Relaxed structures from a DFT study of Be on B's site next to C on N's site in BN (F-43m)

They can include metastable forms and reference structures, such as a clean host or a free molecule. Learned potentials proposed many of the starting structures, and made any amorphous part.

A periodic cell (B127BeCN127), relaxed in HSE06:
256
Lattice="-7.1926 7.1926 7.1926 7.1926 -7.1926 7.1926 7.1926 7.1926 -7.1926" pbc="T T T"
N 8.09 6.293 -6.293
B 7.189 5.405 -5.392
N 8.082 4.509 -4.482
N 6.29 6.297 -4.493
N 4.494 8.092 -4.495
B 7.189 3.599 -3.586
B 5.391 5.397 -3.594
N 4.493 2.697 -2.695
N 8.09 2.698 -2.697
N 2.696 4.495 -2.697
N 6.291 4.498 -2.694
N 4.493 6.295 -2.695
B 3.593 1.797 -1.796
B 7.191 1.798 -1.797
B 10.789 1.798 -1.798
B 1.796 3.596 -1.797
B 5.392 3.596 -1.795
B 8.991 3.597 -1.797
B 3.593 5.396 -1.796
B 7.192 5.396 -1.795
B 5.393 7.195 -1.796
B 3.606 9.006 -1.809
N 0.899 0.899 -0.898
N 4.495 0.899 -0.899
N 8.092 0.9 -0.9
N 11.687 0.899 -0.899
N 2.696 2.697 -0.899
N 6.293 2.697 -0.899
N 9.888 2.696 -0.9
N 4.494 4.495 -0.898
N 8.091 4.496 -0.899
N 2.693 6.295 -0.896
N 6.293 6.294 -0.898
N 4.493 8.095 -0.896
N 2.735 9.961 -0.937
Be 1.952 8.836 -0.155
B 3.597 0.001 0
B 7.194 0.002 0
B 10.786 0.002 -0.001
B 1.797 1.797 0
B 5.394 1.798 0
B 8.99 1.798 -0.001
B -0.001 3.596 0
B 3.595 3.596 0.001
B 7.193 3.595 0
B 10.787 3.594 0
B 1.795 5.394 0.002
B 5.398 5.391 0.002
B 3.606 7.182 0.015
N 4.5 -0.893 0.898
N 8.092 -0.899 0.899
N 11.685 -0.897 0.899
N -0.9 0.899 0.899
N 2.696 0.899 0.898
N 6.294 0.901 0.898
N 9.889 0.899 0.899
N 0.899 2.696 0.899
N 4.494 2.697 0.898
N 8.091 2.697 0.898
N 11.687 2.696 0.899
N 2.697 4.494 0.9
N 6.295 4.493 0.899
N 9.888 4.494 0.898
N 0.898 6.29 0.899
N 4.505 6.283 0.903
N 2.735 8.053 0.97
C 0.741 10.047 1.056
B 3.606 -1.791 1.797
B 10.785 -1.796 1.798
B 1.798 0.001 1.799
B 5.395 0.002 1.796
B 8.989 0.001 1.798
B 12.584 0.003 1.798
B 0 1.799 1.797
B 3.594 1.798 1.796
B 7.192 1.798 1.797
B 10.787 1.799 1.798
B 1.797 3.596 1.798
B 5.395 3.595 1.798
B 8.99 3.596 1.797
B 0 5.393 1.797
B 3.597 5.389 1.803
B 7.194 5.393 1.798
B 1.808 7.179 1.811
B 5.399 7.191 1.803
B -0.018 8.931 1.815
B 3.609 8.98 1.811
B 1.857 10.806 1.815
N 4.499 -2.696 2.698
N 11.684 -2.695 2.7
N 2.698 -0.897 2.698
N 6.292 -0.901 2.694
N 9.888 -0.898 2.697
N 0.898 0.899 2.698
N 4.491 0.899 2.693
N 8.09 0.899 2.696
N -0.897 2.697 2.695
N 2.695 2.696 2.696
N 6.292 2.696 2.695
N 9.889 2.698 2.696
N 0.899 4.493 2.698
N 4.496 4.492 2.698
N 8.092 4.496 2.695
N -0.901 6.289 2.698
N 2.699 6.278 2.711
N 6.296 6.292 2.698
N 0.897 8.072 2.714
N 4.51 8.089 2.711
N -0.914 9.899 2.711
N 2.716 9.891 2.714
B 3.606 -3.598 3.604
B 10.785 -3.597 3.598
B 1.808 -1.79 3.605
B 5.395 -1.799 3.595
B 8.988 -1.802 3.593
B -0.001 0.003 3.598
B 3.596 0.001 3.596
B 7.187 -0.002 3.591
B 10.786 0.002 3.597
B -1.795 1.8 3.592
B 1.797 1.798 3.596
B 5.388 1.796 3.59
B 8.988 1.801 3.596
B 0.001 3.596 3.595
B 3.594 3.594 3.595
B 7.193 3.595 3.595
B -1.798 5.393 3.595
B 1.8 5.388 3.602
B 5.395 5.393 3.595
B 0.001 7.182 3.604
B 3.6 7.189 3.6
B -1.808 8.981 3.605
B 1.799 8.989 3.597
N 4.5 -4.496 4.501
N 8.092 -4.496 4.496
N 2.698 -2.696 4.498
N 6.292 -2.701 4.494
N 0.898 -0.897 4.497
N 4.492 -0.901 4.494
N 8.087 -0.909 4.485
N -0.9 0.9 4.496
N 2.696 0.899 4.496
N 6.279 0.896 4.48
N 9.886 0.902 4.497
N -2.688 2.701 4.485
N 0.899 2.696 4.496
N 4.489 2.696 4.49
N 8.091 2.697 4.492
N -0.896 4.496 4.494
N 2.696 4.491 4.499
N 6.292 4.496 4.491
N -2.696 6.296 4.494
N 0.899 6.288 4.501
N 4.497 6.292 4.498
N -4.496 8.092 4.496
N -0.901 8.09 4.498
N 2.698 8.09 4.497
B 7.194 -5.395 5.396
B 5.395 -3.599 5.396
B 3.596 -1.799 5.396
B 7.187 -1.804 5.393
B 1.799 0.002 5.397
B 5.39 -0.004 5.39
B 8.975 -0.011 5.384
B 0 1.799 5.395
B 3.595 1.798 5.393
B 7.179 1.787 5.381
B -1.793 3.601 5.393
B 1.798 3.594 5.396
B 5.386 3.595 5.384
B 9.001 3.609 5.381
B -3.593 5.398 5.39
B 0.002 5.393 5.396
B 3.594 5.394 5.394
B 7.193 5.402 5.384
B -5.395 7.193 5.393
B -1.798 7.192 5.396
B 1.798 7.192 5.395
B 5.394 7.194 5.394
N 6.294 -4.496 6.295
N 4.491 -2.702 6.294
N 8.09 -2.699 6.293
N 2.696 -0.899 6.294
N 6.279 -0.915 6.291
N 0.899 0.899 6.294
N 4.493 0.898 6.292
N 8.02 0.861 6.255
N -0.898 2.698 6.293
N 2.697 2.696 6.295
N 6.276 2.698 6.274
N -2.683 4.51 6.291
N 0.899 4.494 6.295
N 4.492 4.496 6.292
N 8.09 4.512 6.274
N -4.495 6.295 6.292
N -0.895 6.297 6.294
N 2.696 6.294 6.294
N 6.292 6.296 6.292
B 7.175 3.614 7.133
B 7.191 -7.192 7.192
B 5.394 -5.394 7.193
B 1.797 -1.798 7.193
B 5.388 -1.805 7.191
B 0 0.001 7.194
B 3.595 -0.001 7.192
B 7.179 -0.014 7.182
B -1.799 1.8 7.195
B 1.798 1.798 7.193
B 5.393 1.796 7.191
B -3.584 3.609 7.182
B 0 3.596 7.193
B 3.595 3.597 7.192
B -5.394 5.395 7.191
B -1.792 5.4 7.19
B 1.797 5.394 7.193
B 5.385 5.403 7.183
N 6.292 -2.7 8.091
N 0.899 -0.899 8.091
N 4.489 -0.905 8.091
N -0.898 0.899 8.092
N 2.697 0.9 8.091
N 6.276 0.879 8.093
N -2.695 2.697 8.092
N 0.899 2.697 8.091
N 4.495 2.698 8.092
N -4.476 4.512 8.093
N -0.897 4.496 8.091
N 2.697 4.496 8.092
N 6.279 4.509 8.101
B 5.395 -3.597 8.989
B 3.594 -1.8 8.989
B 1.798 0.002 8.989
B 5.386 -0.011 8.99
B 0 1.798 8.991
B 3.595 1.798 8.991
B -1.797 3.595 8.99
B 1.797 3.595 8.99
B 5.383 3.599 8.993
B -0.001 5.393 8.989
N 4.496 -2.697 9.886
N 2.696 -0.896 9.885
N 0.899 0.901 9.889
N 4.492 0.897 9.891
N -0.897 2.696 9.89
N 2.697 2.697 9.89
N 0.899 4.493 9.887
B 3.597 -3.592 10.784
B 1.8 -1.793 10.782
B 0.002 0.002 10.788
B 3.594 -0.001 10.788
B -1.792 1.796 10.794
B 1.797 1.798 10.789
B -0.001 3.595 10.788
N 2.699 -2.683 11.673
N 0.899 -0.893 11.682
N -0.895 0.899 11.691

A periodic cell (B127BeCN127, charge -1, net moment 1 μB), relaxed in HSE06:
256
Lattice="-7.1926 7.1926 7.1926 7.1926 -7.1926 7.1926 7.1926 7.1926 -7.1926" pbc="T T T"
B 7.193 7.19 -7.192
B 7.19 5.394 -5.392
B 5.391 7.195 -5.392
N 4.49 4.499 -4.492
N 8.09 4.515 -4.476
N 6.29 6.298 -4.492
N 4.494 8.094 -4.495
B 3.594 3.599 -3.593
B 7.19 3.598 -3.596
B 5.39 5.398 -3.593
B 3.59 7.198 -3.59
N 4.489 2.699 -2.691
N 8.091 2.698 -2.697
N 2.694 4.496 -2.696
N 6.29 4.499 -2.693
N 4.491 6.297 -2.694
B 3.594 1.8 -1.796
B 7.193 1.799 -1.801
B 1.796 3.598 -1.797
B 5.391 3.599 -1.796
B 8.989 3.596 -1.801
B 3.59 5.4 -1.793
B 7.19 5.397 -1.796
B 5.388 7.198 -1.793
B 3.596 9.012 -1.799
B 1.812 10.797 -1.802
N 0.9 0.899 -0.898
N 4.495 0.901 -0.899
N 8.093 0.9 -0.899
N 11.688 0.899 -0.897
N 2.695 2.698 -0.897
N 6.293 2.698 -0.899
N 9.888 2.696 -0.899
N 4.494 4.496 -0.897
N 8.09 4.496 -0.899
N 2.693 6.295 -0.895
N 6.292 6.295 -0.897
N 4.494 8.096 -0.895
N 2.744 9.95 -0.946
Be 1.85 8.939 -0.052
B 7.194 0.002 -0.001
B 10.787 0.002 0.002
B 1.797 1.798 0
B 5.394 1.799 -0.001
B 8.99 1.799 0
B 0 3.597 0
B 3.595 3.598 0.002
B 7.193 3.596 0
B 10.787 3.594 -0.001
B 1.796 5.4 0.002
B 5.396 5.392 0.004
B 8.99 5.394 -0.001
B 3.596 7.192 0.021
B 5.389 8.993 0.002
B 1.799 12.582 -0.002
N 0.898 -0.899 0.9
N 4.501 -0.893 0.897
N 8.092 -0.899 0.899
N 11.682 -0.893 0.901
N -0.9 0.899 0.9
N 2.696 0.899 0.898
N 6.295 0.901 0.898
N 9.888 0.901 0.9
N 0.899 2.697 0.899
N 4.495 2.697 0.899
N 8.092 2.697 0.899
N 2.697 4.494 0.901
N 6.297 4.492 0.9
N 9.888 4.494 0.898
N 0.899 6.291 0.899
N 4.508 6.281 0.904
N 2.744 8.044 0.96
C 0.805 9.984 0.993
B 10.786 -1.795 1.801
B 1.797 -0.002 1.798
B 5.394 0.001 1.795
B 8.989 0.001 1.8
B 0 1.799 1.797
B 3.594 1.797 1.796
B 7.193 1.798 1.799
B 10.788 1.8 1.8
B -1.797 3.598 1.796
B 1.798 3.597 1.798
B 5.396 3.594 1.8
B 8.991 3.596 1.799
B 0.003 5.398 1.795
B 3.599 5.391 1.803
B 7.194 5.393 1.8
B 1.812 7.189 1.806
B 5.397 7.189 1.803
B -0.011 8.962 1.809
B 3.599 8.976 1.806
B -1.798 10.791 1.8
B 1.827 10.799 1.809
N 4.497 -2.697 2.697
N 2.697 -0.896 2.698
N 6.291 -0.902 2.692
N 9.887 -0.898 2.698
N 0.898 0.899 2.698
N 4.491 0.899 2.692
N 8.09 0.899 2.696
N -0.896 2.698 2.694
N 2.695 2.696 2.696
N 6.293 2.696 2.696
N 9.89 2.699 2.696
N 0.9 4.494 2.697
N 4.498 4.491 2.699
N 8.093 4.496 2.696
N -0.899 6.291 2.697
N 2.702 6.277 2.713
N 6.298 6.291 2.699
N 0.899 8.073 2.715
N 4.511 8.087 2.713
N -0.919 9.891 2.717
N 2.716 9.89 2.715
B 1.796 -1.793 3.602
B 5.392 -1.801 3.593
B 8.986 -1.8 3.594
B -0.003 0.002 3.599
B 3.594 -0.001 3.594
B 7.187 -0.003 3.593
B -1.796 1.803 3.594
B 1.797 1.798 3.596
B 5.389 1.794 3.591
B 8.989 1.8 3.601
B -3.593 3.602 3.593
B 0.002 3.598 3.594
B 3.595 3.593 3.596
B 7.195 3.593 3.6
B -1.795 5.397 3.593
B 1.802 5.39 3.601
B 5.397 5.391 3.599
B 0.005 7.188 3.599
B 3.601 7.188 3.6
B -1.804 8.993 3.602
B 1.799 8.989 3.591
B 3.6 10.784 3.599
N 4.501 -4.497 4.502
N 8.092 -4.496 4.496
N 2.697 -2.697 4.498
N 6.291 -2.702 4.493
N 0.897 -0.893 4.501
N 4.49 -0.903 4.492
N 8.087 -0.912 4.483
N -0.9 0.902 4.497
N 2.695 0.899 4.495
N 6.278 0.894 4.479
N 9.886 0.903 4.497
N -2.685 2.702 4.483
N 0.899 2.697 4.496
N 4.489 2.695 4.49
N 8.092 2.697 4.493
N -0.895 4.498 4.493
N 2.697 4.49 4.5
N 6.293 4.495 4.493
N -2.694 6.298 4.492
N 0.901 6.288 4.502
N 4.499 6.29 4.5
N -4.496 8.094 4.495
N -0.9 8.092 4.498
N 2.7 8.089 4.499
B 7.194 -5.396 5.396
B 5.394 -3.6 5.395
B 3.594 -1.801 5.393
B 7.187 -1.801 5.391
B 1.796 0.002 5.396
B 5.39 -0.005 5.39
B 8.969 0 5.394
B -0.002 1.8 5.396
B 3.596 1.796 5.394
B 7.185 1.784 5.391
B -1.795 3.602 5.391
B 1.799 3.594 5.396
B 5.391 3.591 5.39
B -3.592 5.399 5.39
B 0.003 5.395 5.395
B 3.597 5.392 5.397
B 7.198 5.397 5.39
B -5.393 7.193 5.394
B -1.796 7.195 5.393
B 1.8 7.192 5.394
B 5.397 7.191 5.397
B 3.597 8.989 5.394
N 8.031 0.852 6.246
N 6.295 -4.496 6.295
N 4.491 -2.702 6.293
N 8.09 -2.698 6.293
N 2.695 -0.899 6.293
N 6.278 -0.915 6.289
N 0.898 0.901 6.295
N 4.491 0.896 6.291
N -0.898 2.699 6.293
N 2.697 2.696 6.295
N 6.276 2.697 6.274
N -2.681 4.511 6.289
N 0.9 4.494 6.295
N 4.492 4.496 6.293
N 8.092 4.513 6.274
N -4.493 6.297 6.291
N -0.894 6.298 6.293
N 2.697 6.293 6.295
N 6.293 6.296 6.293
B 5.394 -5.395 7.194
B 5.389 -1.803 7.189
B -0.002 0.001 7.194
B 3.596 -0.001 7.191
B 7.185 -0.003 7.178
B 1.798 1.798 7.193
B 5.399 1.797 7.191
B -3.593 3.604 7.178
B -0.001 3.596 7.192
B 3.598 3.596 7.194
B 7.182 3.607 7.164
B -1.794 5.399 7.189
B 1.798 5.394 7.194
B 5.389 5.4 7.194
B -3.596 7.193 7.191
N 4.495 -4.496 8.091
N 6.293 -2.699 8.09
N 0.899 -0.899 8.091
N 4.489 -0.905 8.09
N -0.898 0.899 8.093
N 2.697 0.9 8.091
N 6.276 0.88 8.091
N -2.695 2.697 8.091
N 0.899 2.697 8.091
N 4.495 2.698 8.092
N -4.477 4.513 8.091
N -0.898 4.496 8.09
N 2.697 4.496 8.093
N 6.274 4.515 8.093
B 3.595 -1.798 8.988
B 1.799 0.002 8.989
B 5.391 -0.004 8.985
B -0.001 1.798 8.99
B 3.598 1.799 8.99
B -1.802 3.593 8.988
B 1.797 3.596 8.99
B -3.593 5.397 8.985
B -0.002 5.393 8.989
N 4.498 -2.695 9.885
N 2.697 -0.895 9.885
N 0.9 0.901 9.889
N 4.492 0.899 9.89
N -0.898 2.696 9.89
N 2.697 2.698 9.89
N 0.898 4.492 9.886
B 1.802 -1.793 10.784
B 0.003 0.001 10.789
B 3.597 0.002 10.786
B -1.794 1.794 10.794
B 1.798 1.799 10.789
B -0.002 3.594 10.787
N 2.702 -2.682 11.672
N 0.901 -0.893 11.682
N -0.894 0.899 11.692

A periodic cell (B127BeCN127, charge -2), relaxed in HSE06:
256
Lattice="-7.1926 7.1926 7.1926 7.1926 -7.1926 7.1926 7.1926 7.1926 -7.1926" pbc="T T T"
B 7.21 5.403 -5.403
B 5.403 7.211 -5.394
N 8.096 4.465 -4.465
N 6.278 6.297 -4.478
N 4.477 8.099 -4.479
B 3.603 3.603 -3.603
B 7.203 3.593 -3.593
B 5.399 5.405 -3.601
B 3.594 7.199 -3.593
N 4.502 2.703 -2.703
N 8.094 2.687 -2.687
N 2.701 4.502 -2.702
N 6.296 4.496 -2.695
N 4.49 6.297 -2.692
N 2.691 8.093 -2.692
B 3.6 1.804 -1.804
B 7.196 1.796 -1.796
B 10.796 1.791 -1.791
B 1.805 3.599 -1.803
B 5.399 3.601 -1.803
B 8.995 3.593 -1.796
B 3.598 5.399 -1.8
B 7.195 5.396 -1.804
B 1.796 7.195 -1.796
B 5.394 7.196 -1.8
B 3.591 8.995 -1.793
N 4.501 0.904 -0.904
N 8.092 0.896 -0.896
N 11.685 0.897 -0.897
N 2.714 2.715 -0.906
N 6.296 2.698 -0.9
N 9.89 2.696 -0.895
N 0.901 4.497 -0.9
N 4.5 4.502 -0.901
N 8.093 4.495 -0.898
N 2.696 6.295 -0.898
N 6.295 6.295 -0.899
N 0.897 8.092 -0.898
N 4.494 8.092 -0.896
N 2.697 9.887 -0.897
B 3.583 0.001 -0.001
B 7.192 0 0
B 10.798 -0.001 0.001
B 1.798 1.789 -0.018
B 5.393 1.799 -0.004
B 8.994 1.797 0.003
B 0.001 3.587 0.001
B 3.6 3.599 -0.007
B 7.194 3.597 -0.001
B 1.798 5.392 -0.001
B 5.397 5.397 -0.003
B 0 7.193 0
B 3.595 7.194 0.001
B 1.796 8.997 0.003
C 0.943 -0.943 0.943
N 4.496 -0.9 0.9
N 8.092 -0.898 0.898
N 11.687 -0.897 0.897
N 2.714 0.914 0.895
N 6.294 0.898 0.897
N 9.888 0.9 0.902
N 0.897 2.698 0.897
N 4.501 2.702 0.895
N 8.091 2.697 0.899
N -0.9 4.497 0.902
N 2.697 4.496 0.896
N 6.295 4.497 0.898
N 0.898 6.293 0.898
N 4.495 6.293 0.898
N -0.898 8.092 0.897
N 2.697 8.091 0.9
N 0.9 9.889 0.9
B 3.59 -1.803 1.803
B 7.193 -1.797 1.797
B 10.798 -1.792 1.792
B 1.79 -0.018 1.79
B 5.388 -0.003 1.796
B 8.993 0.001 1.798
B -0.018 1.789 1.798
B 3.592 1.793 1.787
B 7.19 1.796 1.796
B 10.787 1.803 1.805
B -1.803 3.599 1.805
B 1.792 3.587 1.792
B 5.393 3.594 1.793
B 8.987 3.6 1.802
B -0.001 5.392 1.798
B 3.593 5.391 1.795
B 7.191 5.395 1.8
B -1.796 7.195 1.796
B 1.797 7.192 1.797
B 5.396 7.19 1.801
B 0.003 8.997 1.796
B 3.6 8.989 1.803
B 1.803 10.796 1.803
N 4.505 -2.704 2.704
N 8.094 -2.692 2.692
N 11.689 -2.694 2.694
N 2.727 -0.904 2.727
N 6.294 -0.9 2.697
N 9.889 -0.896 2.697
N 0.895 0.914 2.714
N 4.498 0.897 2.697
N 8.09 0.898 2.696
N -0.906 2.715 2.714
N 2.694 2.696 2.694
N 6.292 2.692 2.691
N 9.883 2.702 2.701
N -2.702 4.502 2.701
N 0.896 4.496 2.697
N 4.491 4.491 2.69
N 8.089 4.496 2.697
N -0.898 6.295 2.696
N 2.691 6.292 2.692
N 6.292 6.291 2.696
N -2.692 8.093 2.691
N 0.9 8.091 2.697
N 4.497 8.087 2.698
N -0.897 9.887 2.697
N 2.704 9.881 2.704
B 3.602 -3.602 3.602
B 7.199 -3.593 3.593
B 1.803 -1.803 3.59
B 5.397 -1.803 3.6
B 8.994 -1.795 3.593
B -0.001 0.001 3.583
B 3.599 -0.011 3.6
B 7.191 -0.001 3.596
B -1.804 1.804 3.6
B 1.787 1.793 3.592
B 5.39 1.793 3.591
B 8.986 1.8 3.599
B -3.603 3.603 3.603
B -0.007 3.599 3.6
B 3.59 3.59 3.59
B 7.186 3.593 3.594
B -1.8 5.399 3.599
B 1.795 5.391 3.593
B 5.389 5.388 3.594
B -3.593 7.199 3.594
B 0.001 7.194 3.596
B 3.593 7.186 3.593
B -1.793 8.995 3.591
B 1.803 8.989 3.6
N 4.501 -4.501 4.501
N 8.097 -4.476 4.476
N 2.704 -2.704 4.505
N 6.298 -2.698 4.497
N 0.9 -0.9 4.496
N 4.506 -0.902 4.506
N 8.092 -0.898 4.495
N -0.904 0.904 4.501
N 2.697 0.897 4.498
N 6.293 0.896 4.494
N -2.703 2.703 4.502
N 0.895 2.702 4.501
N 4.49 2.69 4.49
N 8.088 2.692 4.491
N -0.901 4.502 4.501
N 2.69 4.491 4.491
N 6.286 4.479 4.477
N -2.692 6.297 4.491
N 0.898 6.293 4.495
N 4.476 6.288 4.476
N -4.479 8.099 4.477
N -0.896 8.092 4.494
N 2.698 8.087 4.497
B 7.217 -5.395 5.395
B 5.402 -3.604 5.402
B 3.6 -1.803 5.397
B 7.195 -1.801 5.396
B 1.796 -0.003 5.388
B 5.396 -0.004 5.396
B -0.004 1.799 5.393
B 3.591 1.793 5.39
B 7.189 1.8 5.394
B -1.803 3.601 5.399
B 1.793 3.594 5.393
B 5.389 3.592 5.389
B 8.98 3.601 5.399
B -3.601 5.405 5.399
B -0.003 5.397 5.397
B 3.594 5.388 5.389
B 7.174 5.394 5.404
B -5.395 7.211 5.403
B -1.8 7.196 5.394
B 1.801 7.19 5.396
B 5.395 7.168 5.395
N 8.144 -6.23 6.23
N 6.229 6.241 6.23
N 6.296 -4.493 6.296
N 4.497 -2.698 6.298
N 2.697 -0.9 6.295
N 6.296 -0.9 6.296
N 0.897 0.898 6.294
N 4.494 0.896 6.293
N -0.9 2.698 6.296
N 2.691 2.692 6.292
N 6.289 2.691 6.289
N -2.695 4.496 6.296
N 0.898 4.497 6.295
N 4.477 4.479 6.286
N 8.088 4.478 6.279
N -4.478 6.297 6.279
N -0.899 6.295 6.295
N 2.696 6.291 6.292
Be 7.188 -7.188 7.188
B 5.395 -5.395 7.217
B 3.593 -3.593 7.199
B 1.797 -1.797 7.193
B 5.396 -1.801 7.195
B 0 0 7.192
B 3.595 -0.001 7.191
B -1.796 1.796 7.196
B 1.796 1.796 7.19
B 5.394 1.8 7.189
B -3.593 3.593 7.204
B -0.001 3.597 7.194
B 3.594 3.593 7.186
B 7.192 3.61 7.192
B -5.403 5.403 7.21
B -1.804 5.396 7.196
B 1.8 5.395 7.191
B 5.403 5.394 7.174
N 6.229 -6.23 8.144
N 4.476 -4.476 8.097
N 2.691 -2.692 8.094
N 0.898 -0.898 8.092
N 4.495 -0.898 8.092
N -0.896 0.896 8.093
N 2.696 0.898 8.09
N -2.687 2.687 8.095
N 0.899 2.697 8.091
N 4.49 2.692 8.088
N -4.465 4.465 8.096
N -0.898 4.495 8.093
N 2.697 4.496 8.089
N 6.278 4.478 8.088
B 3.593 -1.795 8.994
B 1.798 0.001 8.993
B 0.002 1.797 8.994
B 3.598 1.8 8.986
B -1.796 3.593 8.995
B 1.802 3.6 8.987
B 5.399 3.601 8.98
N 2.697 -0.896 9.89
N 0.901 0.9 9.888
N -0.895 2.696 9.89
N 2.701 2.702 9.883
B 1.792 -1.792 10.799
B 0.001 -0.001 10.799
B -1.791 1.791 10.797
B 1.805 1.803 10.787
N 2.694 -2.694 11.689
N 0.897 -0.897 11.687
N -0.897 0.897 11.685
